Simulation summary

At the MACE-MPA-0 (machine-learned potential) level, an Ir_Ru center in Pd3RuSc4 [P4/mmm, No. 123] (1 in 4) shows a substitutional energy of -0.79 eV. According to PET-OMat-S (machine-learned potential), a S_Se center (next to 1 Ga and 3 Zn) in AgGaSe4Zn2 [Pm, No. 6] (1 in 16) has a substitutional energy of 0.00 eV. At the PET-OMat-S+D3(BJ) (machine-learned potential) level, P substituting for Te (site 3 of 4) in MgCd5S2Te4 [P3m1] (1 in 12) shows a substitutional energy of 1.09 eV. At the r²SCAN level, Be substituting for Al in delafossite CuAlO2 [R-3m] (1 in 7) shows a substitutional energy of 2.94 eV. According to GGA-PBEsol, Hg substituting for Li (next to 6 Cl) in Li4Cl3Br [Pm-3m] (1 in 16) has a substitutional energy of 4.03 eV. At the MACE-MPA-0 (machine-learned potential) level, a Fe_V center in C2N3Nb4V [P3m1, No. 156] (1 in 4) shows a substitutional energy of 1.41 eV. According to GGA-PBEsol, Sc substituting for Y in CaYPd5Si2 [P4/mmm] (1 in 4) has a substitutional energy of 0.66 eV. At the rVV10 level, a Ca_Li center in LiO8 [P-1, No. 2] (1 in 4) (remark: doubtful: a missing or small moment may come from starting with too little spin, or none) shows a substitutional energy of -2.31 eV. According to PBEsol+D3(BJ), As substituting for Bi in Bi4Ge3O12 [I-43d] (1 in 8) (remark: doubtful: it includes the strain energy of another functional's geometry) has a substitutional energy of 1.19 eV. At the r²SCAN level, a Na_Si center in zinc orthosilicate phase II (1 in 6) shows a substitutional energy of 11.14 eV. According to PET-OMat-S (machine-learned potential), a Rh_Al center in gamma′-AlPt3 (1 in 8) has a substitutional energy of 3.15 eV. According to r²SCAN+D3(BJ), Ba substituting for Ca (site 2 of 2) in two-layer pseudowollastonite (CaSiO3) [C2/c] (1 in 6) has a substitutional energy of 0.66 eV. At the r²SCAN-L level, a Cu_Ni center in Al5IrNiRu3 [P4mm, No. 99] (1 in 4) (remark: doubtful: it includes the strain energy of another functional's geometry) shows a substitutional energy of 0.59 eV. At the PET-OMat-S (machine-learned potential) level, Ti substituting for Zr (site 3 of 4) in HfZr4C2N3 [I4mm] (1 in 20) shows a substitutional energy of 0.31 eV. At the r²SCAN level, a Pt_Ir center in BaGa4Ir2Rh [R-3m, No. 166] (1 in 8) shows a substitutional energy of -0.67 eV. At the PET-OMat-S (machine-learned potential) level, Ag substituting for Co in C15 NbCo2 [Fd-3m] (1 in 16) shows a substitutional energy of 1.74 eV.